{"compound": "amorphous In-Ga-Zn oxide (In:Ga:Zn = 1:1:2)", "system": "O atom (bonded to 4 Zn; 3.09 Å from the defect) at an O vacancy holding one H (charge +1; as H on metal; the missing O was bonded to 2 In and 2 Zn; nearest metals In at 1.9 Å, Zn at 2.5 Å, In at 2.6 Å, Zn at 3.0 Å and Zn at 3.4 Å)", "method": "r2SCAN meta-GGA", "remark": "not checked against measurements; a learned potential made the glass; without the cell's charged background, about 0.2 eV higher per unit of positive charge; with the core hole its sign may differ", "initial-state O 1s core-level shift (CLS) from the mean O binding energy in the defect-free film [eV]": 0.19, "initial-state chemical shift of the O 1s XPS binding energy from the same atom's defect-free value [eV]": 0.10}
{"compound": "silicon (Si)", "system": "In–O defect pair (In_Si–Oᵢ), charge 0, spin 1/2, about Cs symmetry, nucleus: Si with 1 O at 1.62 Å, 2 Si at 2.30 Å and 1 In at 2.65 Å, with the most spin", "method": "r²SCAN on HSE06 geometries", "remark": "the isotropic part lacks core polarization", "isotropic ²⁹Si hyperfine parameter A_iso [MHz]": -122, "b(²⁹Si) (A∥ = a + 2b) [MHz]": -33.9}
{"compound": "the gas-phase ion-pair formation e⁻ + As(NMe2)3 → As(NMe2)2⁺ + NMe2⁻ + e⁻", "method": "B2GP-PLYP-D3(BJ)//ωB97X-D3(BJ)", "remark": "not checked against measurements", "thermochemical threshold at 0 K [eV]": 7.71}
{"compound": "amorphous form of HfF₄", "system": "reaction Hf(CH3)* + F* + Al(CH3)3(g) → Hf(CH3)2* + AlF(CH3)2(g) at a top Hf atom (originally bonded to 6 F), surface area of 1.39 nm² per cell", "method": "HSE06-D3(BJ)//r²SCAN+rVV10", "remark": "not checked against measurements; one site of one small amorphous model", "ΔE_uptake of the ligand [eV]": 0.21}
{"compound": "activated complex through which CH₃CH₂I oxidatively adds to Co(CO)₂(NO) in the gas phase to yield Co(C₂H₅)I(CO)₂(NO)", "system": "singlet PES", "method": "ωB97X-D3(BJ)", "remark": "spin-contaminated", "length of the breaking C–I bond [Å]": 2.55, "breaking-bond C-I MBO": 0.56, "Co-C distance (forming bond) [Å]": 2.43, "Mayer bond order of the incipient Co···C bond": 0.36, "Co-I distance (forming bond) [Å]": 2.59, "Mayer bond order of the incipient Co···I bond": 0.60}
{"compound": "reaction in water with HF and Sb(OH)₂(OSb(OH)₂) as reactants and SbF(OH)₂ and Sb(OH)₃ as products", "system": "1 molar in pure water, molecules treated as undissociated, explicit solvent omitted", "method": "r²SCAN-D4/SMD//B3LYP-D4", "remark": "checked against only a few measurements; the continuum hydrates HF too weakly", "change in Gibbs energy on reaction at 25 °C [kJ mol⁻¹]": -45.4}
{"compound": "gaseous Al(CH3)F2", "system": "partial pressure 10 Pa in 100 Pa of N₂", "method": "unimolecular rate theory on r²SCAN-D4//PBE0-D3(BJ)", "remark": "the same calculation in ωB97M-V missed its lab check on main-group rates", "log10 of an upper bound on the total one-step unimolecular decomposition rate in s⁻¹ at 100 °C": -28.6, "log10 of an upper bound on the total one-step unimolecular decomposition rate in s⁻¹ at 200 °C": -19.0, "log10 of an upper bound on the total one-step unimolecular decomposition rate in s⁻¹ at 300 °C": -12.9, "log10 of an upper bound on the total one-step unimolecular decomposition rate in s⁻¹ at 400 °C": -8.8, "temperature where the upper bound to the summed rate of one-step unimolecular decomposition pathways equals 0.01 s⁻¹ [°C]": 690}
{"compound": "isolated neutral In–Hg atom pair", "system": "lowest-energy state found, zero impact parameter, as a function of c.m. collision energy", "method": "scalar-relativistic ωB97M-V", "remark": "not checked against measurements", "distance of closest approach at 1000 eV [Å]": 0.764, "distance of closest approach at 3000 eV [Å]": 0.562}
{"compound": "clean CoSi₂(111) surface with Si–Co–Si trilayer termination", "system": "C atom (bonded to 3 H and C; one of 6 alike) of intact adsorbed SiH2(NHtBu)2, at a coverage of 0.91/nm²", "method": "RPBE ΔSCF on r²SCAN+rVV10 geometries", "remark": "not checked against measurements; at best metastable, as a reacted form is lower", "core-level C 1s binding-energy shift (relative to C bonded to 3 H and C in gaseous SiH2(NHtBu)2, after adding the adsorbate-free surface's work function) [eV]": -0.50}
{"compound": "a-In–Ga–Zn–O with cation ratio In:Ga:Zn = 1:2:1", "system": "Ga atom (neighbours O at 1.83, 1.87 and 1.90 Å; H at 1.55 Å; nearest metal Ga at 3.16 Å; 1.55 Å from the defect) at an O vacancy holding two H (charge 0; as two H on metals; the missing O was bonded to 1 In, 2 Ga and 1 Zn; nearest metals Ga at 1.8 Å, Ga at 2.1 Å, In at 2.1 Å, Zn at 2.6 Å and Zn at 3.6 Å)", "method": "HSE06 on r²SCAN geometries", "remark": "such values missed their lab check; a learned potential made the glass", "⁷¹Ga quadrupolar coupling constant C_Q [MHz]": -22.1, "EFG asymmetry parameter η": 0.21}
{"compound": "a-Al₂O₃ with 7.2 F/nm²", "system": "reaction SiMe3(NMe2) → SiMe3* + NMe2* (SiMe3(NMe2) = (dimethylamino)trimethylsilane), 10 Pa gas pressure, 1.11 nm² cell", "method": "transition-state theory on HSE06-D3(BJ)//r²SCAN+rVV10", "remark": "r2SCAN+rVV10 missed its lab check on sticking probabilities; a product has no bond to the surface, and might desorb; one patch of a glass that a learned potential made; the product can fall back, so it assumes a further step that takes 1 s; the slab has a lower form; with estimated vibrations", "common logarithm of the net per-site reaction rate in s⁻¹ at 150 °C, competition from other reactions ignored": -12.3, "common logarithm of the net per-site reaction rate in s⁻¹ at 250 °C, competition from other reactions ignored": -8.5, "common logarithm of the net per-site reaction rate in s⁻¹ at 350 °C, competition from other reactions ignored": -8.4, "common logarithm of the net per-site reaction rate in s⁻¹ at 450 °C, competition from other reactions ignored": -9.3}
{"compound": "Hf(0001)/w-Al₀.₇₅Sc₀.₂₅N(0001)/Hf(0001) junction in short circuit", "system": "thickness: 8 cation planes, alloy ordering: zigzag chains of the minority cation, electrodes: hcp Hf strained to the film, domain state: single", "method": "TASK on r²SCAN+rVV10 geometries", "remark": "not checked against measurements; an interface reacted", "out-of-plane E-field in the film (negative if depolarizing) [MV/cm]": 5.0}
{"compound": "amorphous HfO2 with 6.7 OH per nm²", "system": "SnCl4 adsorbed, 1.19 nm² cell", "method": "rev-vdW-DF2//r²SCAN+rVV10", "remark": "not checked against measurements; one patch of a glass that a learned potential made", "energy of molecular adsorption, with negative values meaning bound [eV]": -1.75}
{"compound": "(010) 180° domain wall in orthorhombic Pca21 ZrO₂", "system": "with the tetragonal pattern reversed and the polar layers shifted by half a cell, strained across the polar axis by -3% along a and 0% along b", "method": "HSE06 on r²SCAN+rVV10 geometries", "remark": "not checked against measurements", "calculated bandgap energy (of a single domain, on the supercell's k-mesh) [eV]": 5.6, "calculated bandgap energy (with the walls, on the supercell's k-mesh) [eV]": 5.2, "upward shift of the valence band top from its single-domain position [eV]": 0.07, "ΔEc relative to a single domain [eV]": -0.26}
{"compound": "amorphous ZrSiO4", "system": "reaction Zr-O + H2O → Zr-OH + H-O of one molecule with one Zr-O bond, at one 2.09 Å bond picked for a low transition state, with the attacked Zr bonded to 5 O, and the leaving O to 3 Zr at angles of 98° and 149° to the bond", "method": "PBE0-D3(BJ) on r²SCAN+rVV10 geometries", "remark": "barely checked against measurements; a learned potential made the glass; other bonds change too; probably about 0.2 eV too low, to judge by coupled cluster on molecules; the search is unsure in glasses with a metal; the attacked bond doesn't fully break", "transition state energy ETS (referenced to the free gas and pristine glass) [eV]": -0.81, "barrier to reaction from the molecule's energetically most favourable state beside the bond [eV]": 0.46}
{"compound": "gaseous TaO(NH2)2", "system": "name: diamidooxotantalum", "method": "ωB97M-V without VV10//ωB97X-D3(BJ)", "remark": "not checked against measurements", "mean static electronic polarisability [Å3]": 9.83}
{"compound": "zinc-blende GaP", "space_group": "F-43m", "system": "vacancy of P, charge +1, atom: Ga with 3 P at 2.31 Å, 2.7 Å from the defect", "method": "r2SCAN meta-GGA", "remark": "the vacancy's electrons may be shared out unevenly", "net Bader charge on Ga in the ground state [e]": 0.72, "change in Ga Bader charge relative to the perfect crystal [e]": -0.08}
{"compound": "CaCdGe", "space_group": "P6̄2m, No. 189", "system": "cell and coordinates from the r²SCAN meta-GGA", "method": "r²SCAN+SOC + Boltzmann transport with a constant relaxation time", "remark": "the same calculation in r2SCAN missed its lab check on Hall coefficients for a constant mean free path; its Fermi surface is small, so slight doping could change this greatly; a component's sign depends on the scattering that is assumed", "ordinary RH (B ∥ a, B → 0, 295 K) [×10⁻¹⁰ m³/C]": -68.9, "normal Hall coefficient at 295 K in a weak magnetic field parallel to c (negative for n-type conduction) [×10⁻¹⁰ m³/C]": -83.1, "low-field ordinary Hall constant at 295 K, averaged over field directions (positive if hole-like) [×10⁻¹⁰ m³/C]": -73.6}
{"compound": "polar o-Hf₀.₅Zr₀.₅O₂ co-doped on the cation sublattice with Y (6.25%) and Ta (6.25%)", "system": "zero external stress, random alloy modelled by one Hf₁₄Zr₁₄Y₂Ta₂O₆₄ SQS", "method": "HSE06 on r²SCAN+rVV10 geometries", "remark": "not checked against measurements", "calculated bandgap energy (counting any defect levels) [eV]": 5.3}
{"compound": "α-cristobalite SiO2(101) with 4.9 single silanols per nm²", "system": "Mo atom (in C10H24MoN3; bonded to 3 N, and to O of the surface) of the adsorbed product of the step O-H* + Mo(NtBu)2(NMe2)2 → O-Mo(NtBu)2(NMe2)* + HNMe2, coverage 0.61 per nm²", "method": "HSE06 ΔSCF on r²SCAN+rVV10 geometries", "remark": "not checked against measurements; the product may have lower forms; less sure for a transition metal in a compound", "core-level Mo 3d5/2 binding-energy shift (relative to Mo bonded to 4 N in gaseous Mo(NtBu)2(NMe2)2) [eV]": 0.98}
{"compound": "amorphous gallium zinc oxide with an atomic Ga:Zn ratio of 1:5", "system": "Zn atom (bonded to 4 O; 2.81 Å from the defect) at an O vacancy (charge 0; the missing O was bonded to 4 Zn; nearest metals Zn at 1.5 Å, Zn at 1.7 Å, Zn at 2.0 Å, Zn at 2.1 Å and Zn at 2.8 Å)", "method": "r2SCAN meta-GGA", "remark": "such values missed their lab check; a learned potential made the glass", "C_Q (e²qQ/h) of ⁶⁷Zn [MHz]": -16.4, "EFG asymmetry parameter η": 0.76}
{"compound": "a-In–Ga–Zn–O with cation ratio In:Ga:Zn = 3:1:1", "system": "O atom (bonded to 1 In and 2 Ga; 3.19 Å from the defect) at an O vacancy holding one H (charge -1; as H on metal; the missing O was bonded to 3 In and 1 Ga; nearest metals Ga at 1.7 Å, In at 2.4 Å, In at 2.6 Å, In at 2.9 Å and In at 3.4 Å)", "method": "r2SCAN meta-GGA", "remark": "not checked against measurements; a learned potential made the glass; it may ionize in a larger cell; metals trap two of the electrons, and in HSE06 such forms are almost never as stable as charge +1; includes a lasting rearrangement of the glass; without the cell's charged background, about 0.2 eV higher per unit of positive charge; with the core hole its sign may differ", "initial-state O 1s core-level shift (CLS) from the mean O binding energy in the defect-free film [eV]": 0.08, "initial-state chemical shift of the O 1s XPS binding energy from the same atom's defect-free value [eV]": -0.12}
{"compound": "gaseous IrMe3⁻", "system": "anion of: trimethyliridium", "method": "ωB97M-V//ωB97X-D3(BJ)", "spin multiplicity of the ground state": 2}
{"compound": "a-In–Ga–Zn–O with cation ratio In:Ga:Zn = 2:1:1", "system": "O atom (neighbours Ga at 1.89 Å (which has 3 O), Zn at 1.98 Å (4 O), In at 2.09 Å (5 O); 2.6 Å from the defect) at an O vacancy (charge 0; the missing O was bonded to 2 In and 1 Ga; nearest metals Ga at 1.6 Å, In at 1.7 Å, In at 2.2 Å, Zn at 3.8 Å and In at 3.9 Å)", "method": "HSE06 on r²SCAN geometries", "remark": "such values missed their lab check; a learned potential made the glass", "¹⁷O quadrupolar coupling constant C_Q [MHz]": 6.05, "EFG asymmetry parameter η": 0.61}